| Compound | Space group | Case | Theory | Remark | Result |
|---|---|---|---|---|---|
| vitreous Y2Si2O7 | - | one Ar atom, min.-energy site, 1 cell, d(center–nearest atom) = 2.48 Å in pristine glass, min. contact d(Ar···O) = 2.78 Å | rev-vdW-DF2 on r²SCAN+rVV10 geometries | not checked against measurements; a learned potential made the glass | solution energy (from the free gas, negative if bound) 0.58 eV |
| a-InGaZnO4 (cooling rate 3 K/ps) | - | O atom (bonded to 1 In, 1 Ga and 1 Zn; 3.66 Å from the defect) at an O vacancy with one H 2.4 Å away (charge -1; as H on metal; the missing O was bonded to 2 Ga and 1 Zn; the metals nearest to the vacant site are Zn at 1.4 Å, Ga at 1.4 Å, Ga at 2.0 Å, Zn at 3.4 Å and Zn at 3.7 Å) | DFT-r2SCAN | not checked against measurements; a learned potential made the glass; it may ionize in a larger cell; metals trap two of the electrons, and in HSE06 such forms are almost never as stable as charge +1; without the cell's charged background, about 0.2 eV higher per unit of positive charge; with the core hole its sign may differ | initial-state O 1s binding-energy shift (relative to its element's mean in the defect-free film) -0.43 eV; initial-state O 1s binding-energy shift (relative to the same atom without the defect) -0.15 eV |
| O vacancy with added H and F near the a-SiO2/a-InGaZnO4 interface | - | a-InGaZnO4 side of interface 1, d = 2.2 Å | DFT-r2SCAN | one site in one model; this method missed its lab check | O-H bond length (charge state +2) 1.020 Å; harmonic O-H stretch wavenumber (charge state +2) 2647 cm-1; harmonic O-D stretch wavenumber (charge state +2) 1927 cm-1 |
| reaction MoCp2Cl2(g) + 2 CH3CH(CH3)OH(g) → Mo(s) + 2 CpH(g) + 2 CH3C(CH3)O(g) + 2 HCl(g) | - | - | ωB97M(2) with measured sublimation enthalpies | the same calculation in ωB97M-V missed its lab check | reaction enthalpy at 298 K 2.43 eV |
| gas-phase ion-pair formation e⁻ + Ti(vinyl)(NMe2)3 → Ti(NMe2)3⁺ + C2H3⁻ + e⁻ | - | - | B2GP-PLYP-D3(BJ)//ωB97X-D3(BJ) | not checked against measurements | thermochemical threshold energy at 0 K 8.09 eV |
| Al-terminated NiAl(100) slab with adsorbed cyclo[C(CHCH2)CCHCHCH] | - | - | rev-vdW-DF2 | - | shortest bond from adsorbate C to surface Al 2.02 Å; longest C-C bond length within the adsorbate 1.55 Å |
| aqueous cleavage of the Si-C bond of SiF3-CH2NH2 (a cluster model of a low-k film, as made or after a plasma) by acid hydrolysis with H3O⁺ | - | explicit solvation by 3 further H2O, 1 mol dm⁻³ etchant, associative mechanism as an alternative to the lowest route found | r²SCAN-D4/SMD//B3LYP-D4 | this method missed its lab check | Gibbs energy barrier at 25 °C (largest rise from the reactants or any minimum reached first) 122.5 kJ/mol |
| one-SH-one-H-per-dimer Ge(100)-(2×1) with all SH on the same side of the row | - | etch step (*Ge)2(*GeH)Ge(SH) + HF(g) + H2O(g) → (*Ge)(*GeH)GeF(SH) + *GeH + H2O(g) (HF breaking the Ge-Ge back bond, with H2O as the proton's relay), the site Ge atom begins bonded to S at 2.26 Å and to Ge at 2.45, 2.46, 2.50 Å, 1.28 nm² lateral cell | transition-state theory on rev-vdW-DF2//r²SCAN+rVV10 | r2SCAN+rVV10 missed its lab check on barriers | log10 of the rate constant of crossing the barrier in s⁻¹ (from the adsorbed state, 25 °C) -16.3; log10 of the rate constant of crossing the barrier in s⁻¹ (from the adsorbed state, 250 °C) -4.5; log10 of the rate constant of crossing the barrier in s⁻¹ (from the adsorbed state, 600 °C) 1.8 |
| monoclinic O2Zr | P2_1/c | niobium on the zirconium site next to a hydrogen interstitial defect, charge -1, spin 1/2, about C1 symmetry, nucleus: Nb with 1 H at 1.77 Å and 7 O at 2.08 to 2.34 Å, part of the defect and with the most spin | DFT-HSE06 | - | net spin on the atom (in its Voronoi cell) 0.787 electrons; net s spin on the atom (in its PAW sphere) 0.005 electrons; net p spin on the atom (in its PAW sphere) 0.006 electrons; net d spin on the atom (in its PAW sphere) 0.774 electrons |
| Si(110) with a SiO2 interlayer beneath HfO2 | - | Si dangling bond (backed by three Si, a centre of the Pb family) with added F near the interface, 0.9 Å deep in Si, interface 1, top SiO2/Si(110) interface | DFT-HSE06 | one site in one model; the site was built around H, so may be tight; a lower structure may be missing; not checked against measurements | binding energy (positive if bound) relative to a free F atom (charge 0 before and after) 4.91 eV; binding energy (positive if bound) relative to a free F atom (Fermi level at the VBM of Si) 4.59 eV; binding energy (positive if bound) relative to a free F atom (Fermi level at mid-gap of Si) 4.91 eV; binding energy (positive if bound) relative to a free F atom (Fermi level at the CBM of Si) 4.91 eV |
| clean (0001) surface of cobalt | - | F atom (bonded to C; one of 3 alike) of intact adsorbed CF3COOH, surface coverage 1.19 nm⁻² | RPBE ΔSCF on r²SCAN+rVV10 geometries | its lab check passed, but had no case like this | core-level F 1s binding energy (from the Fermi level, calibrated to one measured line) 687.51 eV |
| cristobalite-like GeSe2 | I-42d | potassium interstitial defect | r²SCAN+rVV10 | - | distance from the K atom to its nearest neighbour, Se (charge +1) 2.87 Å |